Formula & Symmetry & Theory & Hill shear modulus [GPa] & Young's modulus E in the Hill approximation [GPa] & Poisson's ratio ν$_{H}$ in the Hill approximation & Aggregate compressional wave velocity V$_{P}$ [km/s] & Transverse sound velocity v$_{t}$ of the polycrystalline aggregate [km/s] & Elastic Debye temperature θ$_{D}$ [K] \\
\hline
Mg$_{3}$WN$_{4}$ & C2/m & MACE-MPA-0 (machine-learned potential) & 43.78 & 110.8 & 0.266 & 5.201 & 2.937 & 415.9 \\